compound  space group  system  measured  theory  remark  effective mass of electrons [m_e]
SnS2  #227  -  -  HLE16  -  0.62
AuAlSe2  #166  -  -  rev-vdW-DF2  -  0.14
C18H10Se4  #2  -  -  HISS  -  0.62
Sr5N2SeS  #8  -  -  GLLB-SC  -  0.34
ordered Cd0.125Mg0.375Zn0.5Se  #156  -  -  GGA-PBEsol  -  0.12
Ge2Bi2Te5  #1  P1 configuration, 61% heteroatomic pairs  -  LDA  -  0.13
ZrGeO4  P21/c  -  -  r²SCAN  doubtful: the result may have an error that comes from the set-up or the analysis  0.80
WMoO6  P3m1  -  -  GGA-PBEsol  -  0.90
CH4N2Se  #129  pressurized to 1 GPa  -  PBEsol+D3(BJ)  -  0.77
C34H22S4  #12  -  -  LDA  doubtful: the cell may not be fully relaxed  1.87
Ba2AuS2Br  #166  -  -  vdW-DF  -  0.63
HgSe  P3221  +2.4% uniaxial strain along [1-100]  unstrained HgSe (F-43m): electron mass 0.03 m_e (density-of-states)  GGA-PBEsol  doubtful: two programs disagree under PBEsol  1.01
NaBeBi  #129  -  -  HSE  doubtful: two programs disagree under PBEsol  0.31
ZnAlSbSe  #160  -  -  HSE  -  0.14
K2ScInO4  P-6m2  +2% biaxial strain in the (0001) plane, other dimensions held  -  GGA-PBEsol  -  0.48
Ba2LaTaO6  R-3  at 6 GPa  -  rSCAN  -  0.85